[r2SCAN+SOC] Al2Ru3W(101) surface in P4/mmm, no. 123, 11.4 Å film: near-Fermi-level density of states (DOS, window half-width ≈ 0.2 eV) = 0.584 states/eV per atom